First-principles data

Compound, Symmetry, System, Functional, Result
WSeTe, #6, +2% equibiaxial strain in (001), PBE+D3(BJ), longest Te bond length in the first coordination shell 2.822 Å; strain component in the direction normal to (001) -2.887 %
Ge2Sb2Te5, #8, uniaxial strain ∥ [001]: -3%, r2SCAN, longest Te bond length in the first coordination shell 3.437 Å; strain averaged over the two transverse directions 0.723 %
Cd4SeTe3, #25, -3% equibiaxial strain in (100), r2SCAN, longest Te bond length in the first coordination shell 2.813 Å; strain component in the direction normal to (100) 3.046 %
GeSc2Se2Te2, #25, -0.75% equibiaxial strain in (010), PBE, longest Te bond length in the first coordination shell 2.976 Å; strain component in the direction normal to (010) 0.193 %
Hf2S2SeTe, #6, uniaxial strain ∥ [010]: -1%, PBE+D3(BJ), longest Te bond length in the first coordination shell 2.940 Å; strain averaged over the two transverse directions 0.306 %
FeCoTe2, Imm2, +2.4% biaxial strain in the (001) plane, PBEsol, longest Te bond length in the first coordination shell 2.682 Å; strain component in the direction normal to (001) -1.845 %
Mo4S4SeTe3, #8, +1.6% equibiaxial strain in (100), PBE+D3(BJ), longest Te bond length in the first coordination shell 2.718 Å; strain component in the direction normal to (100) -0.668 %
Re2WMoTe8, #6, under 3 GPa, PBE+D3(BJ), longest Te bond length in the first coordination shell 2.794 Å; volume change -5.450 %
WMoTe4, Cm, at 3 GPa, PBE+D3(BJ), longest Te bond length in the first coordination shell 2.711 Å; volume change -5.201 %
P2Te3, Pnma, -, PBE+D3(BJ), longest Te bond length in the first coordination shell 3.047 Å
SnGeTe2, Pmn21, -0.8% biaxial strain in the (010) plane, rVV10, longest Te bond length in the first coordination shell 3.038 Å; strain component in the direction normal to (010) 0.310 %
Ge2Bi2Te5, Cm, -1% biaxial strain in the (010) plane, PBEsol, longest Te bond length in the first coordination shell 3.199 Å; strain component in the direction normal to (010) 0.085 %
Bi3SbSeTe5, #6, uniaxial strain ∥ [100]: -2.4%, PBE+D3(BJ), longest Te bond length in the first coordination shell 3.296 Å; strain averaged over the two transverse directions 0.812 %
FeCoSeTe, Pmm2, -2.25% biaxial strain in the (001) plane, rev-vdW-DF2, longest Te bond length in the first coordination shell 2.467 Å; strain component in the direction normal to (001) 1.919 %
Mo2SeTe3, #44, -1% equibiaxial strain in (010), rev-vdW-DF2, longest Te bond length in the first coordination shell 2.738 Å; strain component in the direction normal to (010) 0.496 %
Pb3CdSn2Te6, #38, -, PBE, longest Te bond length in the first coordination shell 3.419 Å
AgCd2FeTe4, Cm, +3% biaxial strain in the (001) plane, PBE, longest Te bond length in the first coordination shell 2.906 Å; strain component in the direction normal to (001) -3.666 %
SnGeBi4Te8, #12, -0.75% equibiaxial strain in (001), PBE, longest Te bond length in the first coordination shell 3.376 Å
Mo2SSe2Te, Cm, -1.2% uniaxial strain along [001], r2SCAN+D3(BJ), longest Te bond length in the first coordination shell 2.698 Å; strain averaged over the two transverse directions 0.240 %
BeSnCTe, I212121, at 1.5 GPa, r2SCAN, longest Te bond length in the first coordination shell 2.745 Å; volume change -1.841 %
SnGe3Se3Te, Pm, +0.75% uniaxial strain along [010], rev-vdW-DF2, longest Te bond length in the first coordination shell 2.837 Å; strain averaged over the two transverse directions -0.272 %
MnZn2Te3, #8, uniaxial strain ∥ [100]: +1.6%, PBE, longest Te bond length in the first coordination shell 2.724 Å; strain averaged over the two transverse directions -0.464 %
Te11Se, #5, +2% equibiaxial strain in (001), PBEsol, longest Te bond length in the first coordination shell 2.939 Å; strain component in the direction normal to (001) -2.357 %
SnGeSb2Te5, Cm, -1% biaxial strain in the (010) plane, PBEsol, longest Te bond length in the first coordination shell 3.245 Å; strain component in the direction normal to (010) 0.048 %
Mo4Se3Te5, Pm, -1% biaxial strain in the (001) plane, PBE+D3(BJ), longest Te bond length in the first coordination shell 2.794 Å; strain component in the direction normal to (001) 1.295 %
Sn4Ge2Se3Te3, #10, under 2 GPa, r2SCAN, longest Te bond length in the first coordination shell 3.051 Å; volume change -3.611 %
SnGe3SeTe3, #8, +1% equibiaxial strain in (001), PBE, longest Te bond length in the first coordination shell 3.247 Å; strain component in the direction normal to (001) -0.659 %
Te4Se5, P1, +0.75% biaxial strain in the (100) plane, PBEsol, longest Te bond length in the first coordination shell 3.274 Å; strain component in the direction normal to (100) -0.736 %
SnPbSeTe, P21/m, -2.4% biaxial strain in the (100) plane, PBEsol, longest Te bond length in the first coordination shell 3.196 Å; strain component in the direction normal to (100) 1.876 %
W2Mo2Se7Te, #6, +1.5% equibiaxial strain in (100), rev-vdW-DF2, longest Te bond length in the first coordination shell 2.728 Å; strain component in the direction normal to (100) -1.035 %
WMo3Te8, #25, -2% equibiaxial strain in (010), rev-vdW-DF2, longest Te bond length in the first coordination shell 2.726 Å; strain component in the direction normal to (010) 1.048 %
HfSeTe, #10, uniaxial strain ∥ [100]: +1.2%, PBE+D3(BJ), longest Te bond length in the first coordination shell 2.870 Å; strain averaged over the two transverse directions -0.114 %